First-principles data

HfInPd6 (P4/mmm) | rMS-RPBEl | DOS within ~0.2 eV of EF: 0.427 states/eV per atom
AgAl3Ti4 (I4/mmm) | r2SCAN | DOS within ~0.2 eV of EF: 0.842 states/eV per atom
Ti2PdN (R-3m) | r2SCAN | DOS within ~0.2 eV of EF: 0.552 states/eV per atom | mean magnitude of the group velocity on the Fermi surface: 3.397 10⁵ m/s | free-carrier plasma energy averaged over all directions: 3.955 eV | ωp (basal plane): 4.494 eV | directionally averaged resistivity–mean free path product: 12.93 10⁻¹⁶ Ω m² | ρλ perpendicular to the c-axis: 10.15 10⁻¹⁶ Ω m²
HfPtPdCu (I-4m2) | rMS-RPBEl | DOS within ~0.2 eV of EF: 0.352 states/eV per atom | mean magnitude of the group velocity on the Fermi surface: 5.683 10⁵ m/s
NiTiZr2 (P4mm) | r2SCAN | DOS within ~0.2 eV of EF: 1.075 states/eV per atom | mean magnitude of the group velocity on the Fermi surface: 2.363 10⁵ m/s | free-carrier plasma energy averaged over all directions: 3.482 eV | ωp (basal plane): 3.696 eV | c-axis Drude plasma frequency: 3.009 eV | directionally averaged resistivity–mean free path product: 12.25 10⁻¹⁶ Ω m²
fluorite-type CoSi2, -1% biaxial strain in the (001) plane | r2SCAN | DOS within ~0.2 eV of EF: 0.323 states/eV per atom | mean magnitude of the group velocity on the Fermi surface: 7.820 10⁵ m/s | free-carrier plasma energy averaged over all directions: 6.586 eV | ωp (basal plane): 6.543 eV | c-axis Drude plasma frequency: 6.672 eV | directionally averaged resistivity–mean free path product: 9.303 10⁻¹⁶ Ω m² [measured: unstrained CoSi2 (Fm-3m): plasma energy 5.8 eV (optical)]
Au3GeSr2 (R-3m), -0.75% biaxial strain in the (0001) plane | HSE06 | DOS within ~0.2 eV of EF: 0.406 states/eV per atom | E(ε) − E(0): 0.660 meV atom⁻¹ | mean in-plane normal stress in the tension-positive convention: -0.586 GPa
Al3BaMg (I-4m2), on the lattice of BaMgGa3 | OFR2 | DOS within ~0.2 eV of EF: 0.361 states/eV per atom
MoNZr (P4/nmm) | optB88-vdW | DOS within ~0.2 eV of EF: 0.427 states/eV per atom
ClSV (C2/m) | rVV10 | DOS within ~0.2 eV of EF: 0.566 states/eV per atom | electron spin polarization in an energy window around EF: -26.90 % | modulus of rigidity (Hill average): 18.99 GPa | E_Hill: 48.99 GPa | maximum site-projected spin moment: 0.391 μB | Poisson's ratio (Hill): 0.290
Al2B2La (P-3m1) | PBEsol | DOS within ~0.2 eV of EF: 0.482 states/eV per atom | free-carrier plasma energy averaged over all directions: 4.421 eV | ωp (basal plane): 4.367 eV | c-axis Drude plasma frequency: 4.528 eV | directionally averaged resistivity–mean free path product: 13.59 10⁻¹⁶ Ω m² | ρλ perpendicular to the c-axis: 13.68 10⁻¹⁶ Ω m²
CGeLaPd (P4/nmm) | optPBE-vdW | DOS within ~0.2 eV of EF: 0.404 states/eV per atom